Relaxed structures from a DFT study of Ru substituting for Co at the coincidence interface of Si-terminated CoSi2(111) with Ta-terminated WC-type TaN(0001)

They can include metastable forms and reference structures, such as a clean host or a free molecule. Learned potentials proposed many of the starting structures, and made any amorphous part.

A periodic cell (Co34N36RuSi70Ta48), relaxed in r2SCAN with the first 45 atoms held:
189
Lattice="9.3964 3.255 0 -7.5171 6.51 0 -0.1639 0.9145 26.5371" pbc="T T T"
Si 1.687 0.742 0.128
Si -0.131 4.011 0.103
Si 3.576 4.045 0.129
Si 7.318 3.988 0.099
Si -3.946 4.058 0.101
Si -2.024 7.272 0.135
Si 1.707 7.274 0.096
N 1.868 2.199 21.622
N -0.972 2.737 21.575
N 6.531 3.838 21.599
N 3.727 4.382 21.619
N 0.939 4.903 21.608
N -1.88 5.462 21.583
N -4.708 6.033 21.604
N 5.61 6.568 21.572
N -2.832 8.194 21.626
N 2.803 7.103 21.67
N -0.011 7.632 21.677
N 1.852 9.805 21.669
Ta 0.573 3.221 23.025
Ta 5.259 4.99 23.018
Ta -3.072 6.56 23.031
Ta -2.212 3.837 23.082
Ta 8.086 4.396 23.073
Ta 2.438 5.461 23.113
Ta -0.325 5.97 23.085
Ta -5.94 7.055 23.11
Ta 4.397 7.661 23.074
Ta -1.253 8.77 23.114
Ta 3.425 2.756 23.169
Ta 1.547 8.18 23.328
Si 5.187 3.729 25.204
Si 1.699 3.808 25.207
Si 3.328 7.011 25.234
Si -0.369 7.232 25.238
Si -4.138 7.261 25.209
Si 1.672 10.322 25.232
Si -2.219 3.852 25.54
Co -0.35 2.758 25.626
Co -2.204 6.015 25.647
Co 5.301 6.028 25.629
Co -5.937 5.936 25.697
Co 1.456 6.027 25.702
Co -0.284 9.345 25.703
Co 3.421 2.764 26.134
Si -0.172 1.843 1.572
Si -5.804 5.1 1.582
Si -2.034 5.109 1.578
Si 1.705 5.109 1.586
Si 5.465 5.117 1.573
Si -0.158 8.369 1.586
Si 3.596 1.852 1.79
Co -3.916 4.025 2.342
Co -0.168 4.013 2.346
Co 7.346 4.031 2.342
Co 1.714 7.276 2.348
Co 1.68 0.746 2.375
Co 3.593 4.06 2.38
Co -2.006 7.26 2.387
Si -2.045 2.94 3.147
Si 3.599 6.22 3.146
Si 1.706 2.937 3.154
Si 5.483 2.946 3.155
Si -3.919 6.185 3.151
Si -0.14 6.172 3.156
Si 1.688 9.437 3.154
Si 1.714 0.767 4.678
Si -3.913 4.026 4.66
Si -0.159 4.022 4.665
Si 3.599 4.024 4.684
Si 7.356 4.032 4.661
Si -2.029 7.285 4.69
Si 1.717 7.278 4.667
Co -2.038 2.945 5.445
Co 1.72 2.935 5.441
Co 5.488 2.951 5.444
Co -3.909 6.2 5.434
Co -0.154 6.19 5.449
Co 3.602 6.193 5.429
Co 1.709 9.451 5.44
Si -0.163 1.857 6.203
Si 3.609 1.861 6.204
Si -2.032 5.112 6.218
Si 1.726 5.107 6.205
Si 5.483 5.118 6.224
Si -0.159 8.363 6.218
Si 3.602 8.366 6.16
Si 1.719 2.941 7.728
Si -2.056 2.957 7.736
Si 5.502 2.967 7.732
Si -3.868 6.226 7.721
Si -0.152 6.188 7.745
Si 3.608 6.172 7.717
Si 1.72 9.449 7.728
Co 3.661 8.346 8.436
Co -0.193 1.876 8.525
Co 3.641 1.896 8.514
Co -2.026 5.114 8.541
Co 1.734 5.095 8.513
Co -0.169 8.359 8.531
Co 5.478 5.123 8.558
Si -5.779 7.277 9.102
Si 1.758 7.289 9.19
Si -3.879 4.032 9.326
Si -0.146 4.047 9.327
Si 3.605 4.041 9.333
Si 7.347 4.016 9.303
Si -2.041 7.278 9.337
Si 3.68 8.371 10.674
Si -0.204 1.9 10.769
Si 3.556 1.876 10.767
Si -2.002 5.085 10.785
Si 1.739 5.128 10.761
Si 5.477 5.141 10.814
Si -0.136 8.392 10.78
Co -5.867 7.302 11.307
Co 1.847 7.36 11.447
Co 7.273 3.961 11.72
Co -0.142 4.124 11.766
Co 3.543 4.125 11.795
Co -3.78 3.988 11.87
Ru -2.137 7.205 11.99
Si 0.089 6.378 12.127
Si -1.91 2.79 12.248
Si 1.72 2.825 12.225
Si 5.345 3.005 12.161
Si 3.656 6.31 12.166
Si 1.783 9.535 12.228
Si -4.294 6.178 12.312
Ta 5.32 4.943 14.146
Ta 3.45 2.776 14.282
Ta 8.121 4.36 14.335
Ta 2.454 5.45 14.305
Ta -5.971 7.12 14.274
Ta 0.544 3.306 14.409
Ta -2.222 3.897 14.428
Ta 4.379 7.661 14.353
Ta 1.548 8.105 14.355
Ta -1.199 8.687 14.374
Ta -0.388 5.979 14.461
Ta -3.117 6.563 14.477
N 3.744 4.382 15.738
N 1.867 2.221 15.79
N -0.986 2.744 15.845
N 6.553 3.846 15.777
N -4.733 6.018 15.831
N 5.598 6.558 15.8
N 2.799 7.071 15.817
N -2.819 8.195 15.843
N 1.863 9.792 15.793
N 0.92 4.907 15.867
N -1.916 5.474 15.929
N -0.009 7.625 15.872
Ta 3.429 2.757 17.246
Ta 5.299 4.924 17.219
Ta 0.608 3.289 17.278
Ta -2.222 3.831 17.289
Ta 8.121 4.377 17.257
Ta 2.489 5.462 17.258
Ta -0.328 6.007 17.314
Ta -3.162 6.561 17.304
Ta -5.977 7.095 17.254
Ta 4.353 7.634 17.264
Ta 1.549 8.177 17.282
Ta -1.271 8.729 17.276
N 1.866 2.207 18.715
N -0.964 2.743 18.721
N 6.552 3.841 18.706
N 3.738 4.38 18.704
N 0.929 4.921 18.728
N -1.897 5.466 18.738
N -4.729 6.011 18.722
N 5.607 6.548 18.707
N 2.795 7.094 18.733
N -0.012 7.642 18.746
N -2.84 8.193 18.729
N 1.858 9.801 18.728
Ta 5.298 4.923 20.148
Ta 3.425 2.756 20.182
Ta 0.611 3.29 20.164
Ta -2.214 3.837 20.163
Ta 8.117 4.372 20.172
Ta 2.49 5.469 20.184
Ta -0.322 6.009 20.192
Ta -3.151 6.558 20.172
Ta -5.975 7.094 20.184
Ta 4.358 7.644 20.174
Ta 1.547 8.179 20.232
Ta -1.271 8.721 20.189

A periodic cell (Co34N36RuSi70Ta48), relaxed in r2SCAN with the first 45 atoms held:
189
Lattice="9.3964 3.255 0 -7.5171 6.51 0 -0.1639 0.9145 26.5371" pbc="T T T"
Si 1.687 0.742 0.128
Si -0.131 4.011 0.103
Si 3.576 4.045 0.129
Si 7.318 3.988 0.099
Si -3.946 4.058 0.101
Si -2.024 7.272 0.135
Si 1.707 7.274 0.096
N 1.868 2.199 21.622
N -0.972 2.737 21.575
N 6.531 3.838 21.599
N 3.727 4.382 21.619
N 0.939 4.903 21.608
N -1.88 5.462 21.583
N -4.708 6.033 21.604
N 5.61 6.568 21.572
N -2.832 8.194 21.626
N 2.803 7.103 21.67
N -0.011 7.632 21.677
N 1.852 9.805 21.669
Ta 0.573 3.221 23.025
Ta 5.259 4.99 23.018
Ta -3.072 6.56 23.031
Ta -2.212 3.837 23.082
Ta 8.086 4.396 23.073
Ta 2.438 5.461 23.113
Ta -0.325 5.97 23.085
Ta -5.94 7.055 23.11
Ta 4.397 7.661 23.074
Ta -1.253 8.77 23.114
Ta 3.425 2.756 23.169
Ta 1.547 8.18 23.328
Si 5.187 3.729 25.204
Si 1.699 3.808 25.207
Si 3.328 7.011 25.234
Si -0.369 7.232 25.238
Si -4.138 7.261 25.209
Si 1.672 10.322 25.232
Si -2.219 3.852 25.54
Co -0.35 2.758 25.626
Co -2.204 6.015 25.647
Co 5.301 6.028 25.629
Co -5.937 5.936 25.697
Co 1.456 6.027 25.702
Co -0.284 9.345 25.703
Co 3.421 2.764 26.134
Si -0.18 1.853 1.572
Si -5.813 5.11 1.583
Si -2.044 5.119 1.579
Si 1.695 5.121 1.586
Si 5.456 5.129 1.573
Si -0.167 8.38 1.586
Si 3.583 1.867 1.79
Co -3.926 4.037 2.343
Co -0.178 4.025 2.348
Co 7.336 4.046 2.343
Co 1.703 7.29 2.348
Co 1.67 0.76 2.376
Co 3.58 4.075 2.38
Co -2.018 7.274 2.384
Si 5.47 2.963 3.149
Si 3.586 6.235 3.149
Si -2.057 2.956 3.153
Si 1.693 2.954 3.158
Si -3.931 6.2 3.151
Si -0.152 6.187 3.156
Si 1.676 9.454 3.154
Si 1.694 0.796 4.679
Si -0.183 4.05 4.668
Si -3.937 4.056 4.661
Si 3.573 4.056 4.683
Si 7.332 4.066 4.663
Si -2.055 7.314 4.687
Si 1.694 7.307 4.666
Co 1.696 2.963 5.447
Co 5.459 2.983 5.434
Co -3.933 6.23 5.437
Co -0.182 6.22 5.449
Co 3.578 6.226 5.433
Co 1.686 9.485 5.441
Co -2.065 2.981 5.455
Si -0.19 1.892 6.21
Si 3.583 1.893 6.208
Si -2.059 5.147 6.235
Si 1.698 5.139 6.2
Si 5.456 5.15 6.225
Si -0.187 8.398 6.202
Si 3.576 8.399 6.161
Si -2.093 3.01 7.749
Si 1.686 2.984 7.738
Si 5.458 3.012 7.714
Si -0.195 6.228 7.744
Si 3.575 6.217 7.719
Si -3.909 6.272 7.718
Si 1.685 9.504 7.726
Co 3.626 8.396 8.441
Co -0.232 1.931 8.536
Co 3.611 1.938 8.525
Co 1.693 5.14 8.505
Co -0.216 8.413 8.504
Co -2.075 5.17 8.574
Co 5.437 5.155 8.56
Si -5.823 7.33 9.113
Si 1.713 7.338 9.147
Si -3.923 4.059 9.328
Si -0.187 4.107 9.346
Si 3.55 4.087 9.341
Si 7.313 4.073 9.295
Si -2.073 7.332 9.341
Si 3.672 8.418 10.686
Si -0.227 8.456 10.725
Si -0.217 1.926 10.783
Si 3.555 1.916 10.772
Si -2.13 5.211 10.828
Si 1.711 5.234 10.761
Si 5.425 5.16 10.818
Co -5.853 7.339 11.324
Co 1.785 7.47 11.374
Co 7.24 3.97 11.735
Co -3.864 4.004 11.838
Co 3.52 4.159 11.808
Co -2.166 7.292 11.906
Ru -0.176 4.281 11.962
Si -2.031 2.798 12.226
Si 1.73 2.846 12.245
Si 5.307 2.993 12.163
Si 3.552 6.375 12.168
Si 0.009 6.662 12.213
Si 1.778 9.586 12.234
Si -4.212 6.226 12.273
Ta 5.322 4.94 14.142
Ta 3.453 2.768 14.294
Ta 8.12 4.354 14.328
Ta 2.454 5.421 14.304
Ta -5.955 7.109 14.276
Ta 4.392 7.657 14.348
Ta 1.567 8.1 14.33
Ta -1.207 8.675 14.342
Ta -2.205 3.89 14.428
Ta 0.553 3.271 14.458
Ta -0.39 5.95 14.482
Ta -3.097 6.568 14.463
N 3.744 4.375 15.742
N 1.882 2.205 15.81
N 6.559 3.837 15.765
N -4.714 6.014 15.823
N 5.597 6.548 15.796
N 2.809 7.061 15.802
N -2.81 8.193 15.843
N 1.868 9.785 15.785
N -0.985 2.734 15.861
N 0.919 4.898 15.877
N -1.908 5.465 15.928
N 0.002 7.62 15.855
Ta 5.303 4.917 17.218
Ta 3.436 2.751 17.251
Ta 0.613 3.28 17.291
Ta -2.22 3.824 17.29
Ta 8.124 4.368 17.257
Ta 2.493 5.457 17.258
Ta -0.322 6.004 17.316
Ta -3.154 6.555 17.302
Ta -5.969 7.086 17.255
Ta 4.359 7.628 17.26
Ta 1.556 8.171 17.273
Ta -1.264 8.723 17.268
N 1.871 2.2 18.72
N -0.963 2.738 18.724
N 6.555 3.836 18.703
N 3.741 4.377 18.704
N 0.933 4.918 18.732
N -1.895 5.461 18.738
N -4.724 6.006 18.72
N 5.609 6.543 18.705
N 2.798 7.09 18.73
N -0.008 7.64 18.743
N -2.834 8.188 18.727
N 1.861 9.796 18.725
Ta 5.3 4.92 20.147
Ta 3.428 2.754 20.183
Ta 0.613 3.288 20.167
Ta -2.213 3.834 20.164
Ta 8.119 4.369 20.172
Ta 2.492 5.467 20.184
Ta -0.32 6.008 20.192
Ta -3.15 6.556 20.172
Ta -5.973 7.091 20.184
Ta 4.36 7.642 20.173
Ta 1.549 8.177 20.23
Ta -1.269 8.719 20.188

A periodic cell (Co34N36RuSi70Ta48), relaxed in r2SCAN with the first 45 atoms held:
189
Lattice="9.3964 3.255 0 -7.5171 6.51 0 -0.1639 0.9145 26.5371" pbc="T T T"
Si 1.687 0.742 0.128
Si -0.131 4.011 0.103
Si 3.576 4.045 0.129
Si 7.318 3.988 0.099
Si -3.946 4.058 0.101
Si -2.024 7.272 0.135
Si 1.707 7.274 0.096
N 1.868 2.199 21.622
N -0.972 2.737 21.575
N 6.531 3.838 21.599
N 3.727 4.382 21.619
N 0.939 4.903 21.608
N -1.88 5.462 21.583
N -4.708 6.033 21.604
N 5.61 6.568 21.572
N -2.832 8.194 21.626
N 2.803 7.103 21.67
N -0.011 7.632 21.677
N 1.852 9.805 21.669
Ta 0.573 3.221 23.025
Ta 5.259 4.99 23.018
Ta -3.072 6.56 23.031
Ta -2.212 3.837 23.082
Ta 8.086 4.396 23.073
Ta 2.438 5.461 23.113
Ta -0.325 5.97 23.085
Ta -5.94 7.055 23.11
Ta 4.397 7.661 23.074
Ta -1.253 8.77 23.114
Ta 3.425 2.756 23.169
Ta 1.547 8.18 23.328
Si 5.187 3.729 25.204
Si 1.699 3.808 25.207
Si 3.328 7.011 25.234
Si -0.369 7.232 25.238
Si -4.138 7.261 25.209
Si 1.672 10.322 25.232
Si -2.219 3.852 25.54
Co -0.35 2.758 25.626
Co -2.204 6.015 25.647
Co 5.301 6.028 25.629
Co -5.937 5.936 25.697
Co 1.456 6.027 25.702
Co -0.284 9.345 25.703
Co 3.421 2.764 26.134
Si -0.17 1.858 1.569
Si -5.802 5.115 1.581
Si -2.033 5.124 1.577
Si 1.707 5.125 1.584
Si 5.467 5.133 1.571
Si -0.156 8.384 1.585
Si 3.598 1.875 1.789
Co -3.914 4.043 2.339
Co -0.166 4.031 2.343
Co 7.348 4.049 2.339
Co 1.718 7.295 2.345
Co 1.682 0.766 2.371
Co 3.595 4.081 2.379
Co -2.005 7.28 2.382
Si -2.043 2.961 3.142
Si 1.708 2.96 3.149
Si -3.918 6.206 3.142
Si -0.136 6.195 3.146
Si 3.603 6.242 3.147
Si 1.691 9.459 3.147
Si 5.486 2.969 3.152
Si 1.72 0.808 4.673
Si -3.912 4.067 4.655
Si -0.155 4.064 4.66
Si 3.604 4.066 4.681
Si 7.36 4.072 4.657
Si -2.025 7.328 4.685
Si 1.727 7.317 4.66
Co -2.038 2.99 5.438
Co 1.724 2.978 5.434
Co 5.491 2.995 5.441
Co -3.907 6.245 5.423
Co -0.145 6.238 5.434
Co 3.61 6.234 5.431
Co 1.716 9.491 5.432
Si -0.16 1.901 6.184
Si 3.612 1.907 6.199
Si -2.026 5.161 6.196
Si 1.732 5.153 6.197
Si 5.49 5.164 6.226
Si -0.153 8.411 6.21
Si 3.609 8.41 6.159
Si -2.056 3.034 7.728
Si 1.727 3.001 7.717
Si 5.508 3.034 7.724
Si 3.622 6.235 7.719
Si -3.87 6.289 7.703
Si -0.13 6.252 7.722
Si 1.726 9.507 7.718
Co 3.668 8.412 8.438
Co -0.199 1.943 8.493
Co 3.646 1.959 8.515
Co -2.014 5.205 8.509
Co 1.746 5.158 8.506
Co -0.161 8.422 8.526
Co 5.492 5.187 8.568
Si -5.789 7.345 9.085
Si 1.769 7.352 9.181
Si -3.861 4.105 9.308
Si -0.141 4.114 9.298
Si 3.612 4.114 9.327
Si 7.354 4.075 9.305
Si -2.032 7.363 9.314
Si -0.182 1.952 10.716
Si -1.946 5.262 10.722
Si 3.672 8.457 10.681
Si 3.594 1.942 10.756
Si 1.748 5.187 10.763
Si 5.513 5.182 10.834
Si -0.157 8.43 10.764
Co -5.856 7.397 11.289
Co 1.841 7.409 11.437
Co -0.154 4.22 11.739
Co 7.271 3.954 11.75
Co 3.572 4.168 11.79
Co -2.1 7.272 11.895
Ru -3.626 4.091 12.021
Si 0.041 6.476 12.126
Si 1.725 2.927 12.203
Si 5.341 2.981 12.166
Si 3.654 6.362 12.171
Si 1.822 9.582 12.228
Si -4.242 6.408 12.263
Si -1.706 2.726 12.363
Ta 5.316 4.924 14.159
Ta 3.441 2.766 14.291
Ta 2.453 5.438 14.299
Ta -5.965 7.126 14.278
Ta 1.55 8.102 14.341
Ta 0.528 3.294 14.403
Ta 8.12 4.327 14.373
Ta -3.105 6.529 14.436
Ta 4.363 7.676 14.39
Ta -1.214 8.665 14.357
Ta -2.229 3.88 14.481
Ta -0.382 5.958 14.452
N 3.739 4.375 15.739
N 1.864 2.215 15.793
N 6.546 3.828 15.787
N -4.724 6.018 15.833
N 5.592 6.548 15.816
N 2.795 7.062 15.819
N -2.821 8.182 15.834
N 1.866 9.778 15.803
N -0.984 2.725 15.861
N 0.917 4.897 15.867
N -1.916 5.456 15.93
N -0.008 7.609 15.864
Ta 3.428 2.749 17.246
Ta 5.296 4.914 17.226
Ta 0.607 3.28 17.28
Ta -2.224 3.82 17.304
Ta 8.119 4.364 17.27
Ta 2.486 5.454 17.258
Ta -0.33 5.999 17.312
Ta -3.161 6.554 17.297
Ta -5.975 7.088 17.257
Ta 4.351 7.627 17.272
Ta 1.547 8.168 17.281
Ta -1.273 8.717 17.272
N 1.865 2.201 18.717
N -0.963 2.736 18.727
N 6.549 3.832 18.709
N 3.735 4.374 18.706
N 0.928 4.916 18.728
N -1.898 5.463 18.739
N -4.728 6.008 18.723
N 5.604 6.541 18.714
N 2.792 7.088 18.735
N -0.014 7.636 18.745
N -2.841 8.186 18.725
N 1.858 9.793 18.731
Ta 3.425 2.753 20.182
Ta 0.611 3.287 20.166
Ta -2.215 3.834 20.167
Ta 8.117 4.368 20.175
Ta 5.297 4.919 20.151
Ta 2.489 5.465 20.185
Ta -0.322 6.007 20.192
Ta -3.152 6.556 20.172
Ta -5.975 7.091 20.185
Ta 4.357 7.641 20.177
Ta 1.546 8.176 20.232
Ta -1.272 8.718 20.189

A periodic cell (Co34N36RuSi70Ta48), relaxed in r2SCAN with the first 45 atoms held:
189
Lattice="9.3964 3.255 0 -7.5171 6.51 0 -0.1639 0.9145 26.5371" pbc="T T T"
Si 1.687 0.742 0.128
Si -0.131 4.011 0.103
Si 3.576 4.045 0.129
Si 7.318 3.988 0.099
Si -3.946 4.058 0.101
Si -2.024 7.272 0.135
Si 1.707 7.274 0.096
N 1.868 2.199 21.622
N -0.972 2.737 21.575
N 6.531 3.838 21.599
N 3.727 4.382 21.619
N 0.939 4.903 21.608
N -1.88 5.462 21.583
N -4.708 6.033 21.604
N 5.61 6.568 21.572
N -2.832 8.194 21.626
N 2.803 7.103 21.67
N -0.011 7.632 21.677
N 1.852 9.805 21.669
Ta 0.573 3.221 23.025
Ta 5.259 4.99 23.018
Ta -3.072 6.56 23.031
Ta -2.212 3.837 23.082
Ta 8.086 4.396 23.073
Ta 2.438 5.461 23.113
Ta -0.325 5.97 23.085
Ta -5.94 7.055 23.11
Ta 4.397 7.661 23.074
Ta -1.253 8.77 23.114
Ta 3.425 2.756 23.169
Ta 1.547 8.18 23.328
Si 5.187 3.729 25.204
Si 1.699 3.808 25.207
Si 3.328 7.011 25.234
Si -0.369 7.232 25.238
Si -4.138 7.261 25.209
Si 1.672 10.322 25.232
Si -2.219 3.852 25.54
Co -0.35 2.758 25.626
Co -2.204 6.015 25.647
Co 5.301 6.028 25.629
Co -5.937 5.936 25.697
Co 1.456 6.027 25.702
Co -0.284 9.345 25.703
Co 3.421 2.764 26.134
Si -0.186 1.789 1.57
Si -2.048 5.057 1.578
Si 1.694 5.054 1.586
Si 5.455 5.063 1.574
Si -0.17 8.313 1.588
Si 3.577 8.303 1.583
Si 3.575 1.776 1.791
Co -3.935 3.964 2.34
Co -0.181 3.95 2.342
Co 7.331 3.966 2.341
Co 1.656 0.681 2.38
Co 3.582 3.991 2.377
Co -2.022 7.195 2.388
Co 1.7 7.21 2.351
Si -2.064 2.868 3.134
Si 3.583 6.145 3.146
Si 1.69 2.865 3.152
Si 5.466 2.869 3.158
Si -3.941 6.11 3.154
Si -0.158 6.099 3.157
Si 1.668 9.36 3.157
Si -3.951 3.897 4.657
Si -0.191 3.888 4.66
Si 3.576 3.885 4.686
Si 7.323 3.89 4.659
Si -5.839 7.137 4.681
Si -2.063 7.136 4.693
Si 1.691 7.137 4.671
Co -2.082 2.803 5.421
Co 1.692 2.796 5.438
Co 5.458 2.792 5.45
Co -0.184 6.042 5.449
Co 3.577 6.048 5.437
Co -3.956 6.056 5.44
Co 1.674 9.295 5.446
Si -0.2 1.71 6.153
Si 3.572 1.707 6.208
Si -2.074 4.959 6.2
Si 1.695 4.957 6.212
Si 5.45 4.953 6.221
Si -0.194 8.198 6.233
Si 3.564 8.208 6.203
Si -2.107 2.741 7.713
Si 1.68 2.729 7.723
Si 5.463 2.736 7.735
Si -3.96 5.992 7.727
Si -0.206 5.981 7.744
Si 3.573 5.959 7.729
Si 1.676 9.18 7.732
Co -0.251 1.597 8.431
Co 3.597 1.657 8.523
Co -2.104 4.896 8.51
Co 1.689 4.904 8.52
Co 3.572 8.097 8.52
Co 5.445 4.887 8.553
Co -0.206 8.127 8.559
Si -5.848 7.06 9.105
Si -0.211 3.772 9.171
Si -3.949 3.784 9.33
Si 3.558 3.807 9.307
Si 7.296 3.759 9.325
Si -2.073 7.034 9.341
Si 1.679 7.052 9.333
Si -0.243 1.514 10.674
Si -2.093 4.824 10.758
Si 1.69 4.802 10.768
Si 5.458 4.832 10.812
Si -3.932 8.108 10.769
Si -0.246 8.081 10.809
Si 3.59 8.108 10.773
Co -5.818 7.039 11.312
Co -0.203 3.621 11.412
Co 3.527 3.834 11.734
Co -3.849 3.727 11.795
Co -2.029 6.934 11.803
Co 7.196 3.653 11.858
Ru 1.671 7.099 11.995
Si -0.171 5.637 12.086
Si -1.982 2.551 12.176
Si 1.69 2.557 12.22
Si 5.242 2.637 12.227
Si -4.099 5.957 12.232
Si 3.679 5.974 12.168
Si 1.807 9.48 12.315
Ta 5.326 4.943 14.139
Ta 3.424 2.813 14.326
Ta -2.211 3.921 14.332
Ta -5.937 7.141 14.27
Ta 4.38 7.662 14.28
Ta 0.54 3.377 14.353
Ta 8.138 4.402 14.361
Ta 2.432 5.464 14.357
Ta -3.098 6.639 14.426
Ta -1.21 8.736 14.421
Ta -0.328 6.114 14.453
Ta 1.551 8.197 14.473
N 5.617 6.584 15.743
N 1.856 2.254 15.786
N -0.975 2.797 15.82
N 6.575 3.886 15.8
N 3.752 4.417 15.769
N -4.709 6.038 15.794
N 2.807 7.107 15.838
N 1.879 9.852 15.833
N 0.916 4.958 15.861
N -1.904 5.511 15.878
N 0.005 7.682 15.928
N -2.823 8.243 15.851
Ta 5.309 4.955 17.218
Ta 4.369 7.661 17.244
Ta 3.43 2.786 17.256
Ta 0.61 3.322 17.264
Ta -2.214 3.866 17.255
Ta 8.13 4.415 17.266
Ta 2.498 5.491 17.27
Ta -0.329 6.037 17.312
Ta -3.152 6.584 17.283
Ta -5.964 7.125 17.253
Ta 1.563 8.21 17.318
Ta -1.268 8.759 17.298
N 1.867 2.227 18.714
N -0.96 2.771 18.712
N 6.557 3.867 18.711
N 3.743 4.401 18.708
N 0.93 4.94 18.727
N -1.895 5.483 18.727
N -4.72 6.028 18.712
N 5.615 6.571 18.697
N 2.807 7.113 18.739
N -2.837 8.208 18.731
N 1.866 9.828 18.738
N -0.009 7.66 18.759
Ta 5.301 4.936 20.147
Ta 3.427 2.766 20.184
Ta 0.612 3.302 20.161
Ta -2.212 3.848 20.154
Ta 8.12 4.385 20.173
Ta 2.492 5.479 20.187
Ta -0.32 6.019 20.192
Ta -3.149 6.567 20.167
Ta -5.97 7.105 20.183
Ta 4.364 7.655 20.17
Ta 1.551 8.19 20.24
Ta -1.27 8.732 20.195

A periodic cell (Co34N36RuSi70Ta48), relaxed in r2SCAN with the first 45 atoms held:
189
Lattice="9.3964 3.255 0 -7.5171 6.51 0 -0.1639 0.9145 26.5371" pbc="T T T"
Si 1.687 0.742 0.128
Si -0.131 4.011 0.103
Si 3.576 4.045 0.129
Si 7.318 3.988 0.099
Si -3.946 4.058 0.101
Si -2.024 7.272 0.135
Si 1.707 7.274 0.096
N 1.868 2.199 21.622
N -0.972 2.737 21.575
N 6.531 3.838 21.599
N 3.727 4.382 21.619
N 0.939 4.903 21.608
N -1.88 5.462 21.583
N -4.708 6.033 21.604
N 5.61 6.568 21.572
N -2.832 8.194 21.626
N 2.803 7.103 21.67
N -0.011 7.632 21.677
N 1.852 9.805 21.669
Ta 0.573 3.221 23.025
Ta 5.259 4.99 23.018
Ta -3.072 6.56 23.031
Ta -2.212 3.837 23.082
Ta 8.086 4.396 23.073
Ta 2.438 5.461 23.113
Ta -0.325 5.97 23.085
Ta -5.94 7.055 23.11
Ta 4.397 7.661 23.074
Ta -1.253 8.77 23.114
Ta 3.425 2.756 23.169
Ta 1.547 8.18 23.328
Si 5.187 3.729 25.204
Si 1.699 3.808 25.207
Si 3.328 7.011 25.234
Si -0.369 7.232 25.238
Si -4.138 7.261 25.209
Si 1.672 10.322 25.232
Si -2.219 3.852 25.54
Co -0.35 2.758 25.626
Co -2.204 6.015 25.647
Co 5.301 6.028 25.629
Co -5.937 5.936 25.697
Co 1.456 6.027 25.702
Co -0.284 9.345 25.703
Co 3.421 2.764 26.134
Si -0.161 1.8 1.57
Si -2.021 5.067 1.576
Si 1.717 5.065 1.584
Si 5.479 5.073 1.572
Si -0.144 8.325 1.585
Si 3.605 8.313 1.582
Si 3.612 1.793 1.789
Co -3.902 3.975 2.339
Co -0.152 3.961 2.342
Co 7.361 3.979 2.34
Co 1.732 7.223 2.348
Co 1.693 0.697 2.374
Co 3.609 4.005 2.377
Co -1.988 7.209 2.385
Si -2.027 2.88 3.141
Si 1.725 2.879 3.15
Si -3.902 6.125 3.143
Si 3.62 6.159 3.143
Si 1.706 9.377 3.146
Si 5.503 2.885 3.153
Si -0.121 6.112 3.151
Si -3.883 3.921 4.654
Si -0.129 3.909 4.658
Si 3.638 3.91 4.684
Si 7.389 3.92 4.657
Si -5.768 7.162 4.674
Si -1.99 7.165 4.686
Si 1.757 7.164 4.665
Co -2.014 2.829 5.433
Co 1.755 2.816 5.435
Co 5.528 2.822 5.442
Co -3.875 6.085 5.423
Co -0.111 6.067 5.44
Co 3.648 6.074 5.432
Co 1.748 9.328 5.43
Si -0.131 1.733 6.173
Si 3.647 1.736 6.196
Si -1.995 4.987 6.202
Si 1.769 4.982 6.194
Si 5.526 4.98 6.224
Si -0.114 8.23 6.207
Si 3.643 8.242 6.171
Si -2.009 2.776 7.73
Si 1.775 2.766 7.721
Si 5.577 2.773 7.729
Si -3.838 6.046 7.706
Si -0.108 6.006 7.731
Si 3.676 5.995 7.723
Si 1.782 9.243 7.717
Co -0.145 1.659 8.468
Co 3.711 1.707 8.506
Co -2 4.939 8.519
Co 1.79 4.933 8.493
Co -0.084 8.156 8.519
Co 3.712 8.156 8.464
Co 5.541 4.916 8.562
Si -5.736 7.104 9.09
Si -0.105 3.835 9.223
Si -3.822 3.818 9.331
Si 7.409 3.792 9.317
Si 3.652 3.851 9.313
Si -1.958 7.082 9.329
Si 1.833 7.095 9.265
Si -0.111 1.623 10.713
Si 1.8 4.905 10.735
Si -0.051 8.027 10.746
Si -3.84 8.158 10.731
Si 3.748 8.156 10.712
Si -1.971 4.902 10.782
Si 5.536 4.863 10.831
Co -5.692 7.099 11.293
Co -0.106 3.79 11.505
Co 1.92 7.138 11.624
Co -3.73 3.751 11.792
Co 3.565 3.905 11.769
Co -1.874 6.971 11.824
Ru 7.257 3.555 11.993
Si 0.154 5.92 12.125
Si 3.748 6.06 12.15
Si -1.842 2.607 12.217
Si 1.752 2.604 12.23
Si -3.982 5.972 12.213
Si 2.045 9.358 12.232
Si 5.148 2.598 12.328
Ta 5.308 4.945 14.153
Ta 2.409 5.504 14.297
Ta -5.93 7.141 14.273
Ta 4.367 7.675 14.286
Ta 3.4 2.836 14.355
Ta 0.528 3.357 14.357
Ta -2.247 3.907 14.361
Ta 8.156 4.382 14.398
Ta -3.117 6.639 14.449
Ta 1.501 8.179 14.369
Ta -0.409 6.053 14.483
Ta -1.222 8.71 14.462
N 1.841 2.251 15.797
N -0.991 2.786 15.833
N 6.56 3.88 15.804
N 3.731 4.427 15.766
N -4.728 6.036 15.807
N 5.592 6.581 15.763
N 2.782 7.103 15.807
N 1.869 9.815 15.821
N 0.898 4.949 15.855
N -1.939 5.497 15.907
N -0.023 7.658 15.914
N -2.846 8.24 15.868
Ta 5.293 4.952 17.222
Ta 4.348 7.655 17.243
Ta 3.414 2.786 17.266
Ta 0.597 3.317 17.268
Ta -2.231 3.858 17.27
Ta 8.118 4.405 17.271
Ta 2.481 5.489 17.256
Ta -0.343 6.029 17.318
Ta -3.171 6.58 17.297
Ta -5.98 7.116 17.255
Ta 1.546 8.2 17.294
Ta -1.282 8.754 17.305
N 1.856 2.223 18.718
N -0.969 2.765 18.718
N 6.547 3.863 18.716
N 3.731 4.402 18.709
N 0.922 4.937 18.727
N -1.907 5.478 18.734
N -4.733 6.024 18.716
N 5.602 6.567 18.701
N 2.793 7.111 18.731
N -2.848 8.205 18.737
N 1.857 9.817 18.734
N -0.015 7.656 18.756
Ta 5.295 4.934 20.149
Ta 3.421 2.765 20.187
Ta 0.607 3.3 20.162
Ta -2.218 3.845 20.159
Ta 8.115 4.382 20.175
Ta 2.486 5.478 20.184
Ta -0.325 6.017 20.193
Ta -3.155 6.565 20.171
Ta -5.977 7.102 20.184
Ta 4.357 7.653 20.17
Ta 1.546 8.187 20.236
Ta -1.274 8.73 20.197
